Formula, Symmetry, System, experimental value, Functional, Ionization potential (IP) [eV]
1T-SnS2, -, "ultrathin sheet, 5-layer slab", "SnS2 (P-3m1): ionisation energy = 6.44 eV (single crystal, 300 K, slight surface contamination, possible band bending, XPS)", r2SCAN+D3(BJ), 6.89
(100)-oriented InGaAlSb3 surface, "Imm2, No. 44", film 8.9 angstroms in thickness, -, PBEsol, 4.63
(100)-oriented Cd2Sn3O8 surface, "C2/m, No. 12", film 10.6 angstroms in thickness, -, PBE, 6.35
(001)-oriented α-cristobalite SiO2 surface, "P41212, No. 92", film 8.8 angstroms in thickness, SiO2 (amorphous): ionisation energy = 9.4 eV, PW91, 7.90
(11-20)-oriented wurtzite AlP surface, "P63mc, No. 186", film 9.7 angstroms in thickness, -, HSE06@PBE, 6.25
ZrTiO4, P21212, "(010) surface, 10.3 Å film", -, HSE06, 7.74
CdI2O6, "P212121, No. 19", "ultrathin sheet, 1L nanosheet", -, LDA, 6.51
ZnO, F-43m, "(110) surface, 8.2 Å film", ZnO (P63mc): ionisation energy = 7.82 eV (photoemission threshold), HSE06@PBE, 7.48